DFT results

NaLiBa2F6 (P21/c) by DD-r2SCANH with spin-orbit coupling => Eg^dir − Eg (DD-r2SCANH) 0.00 eV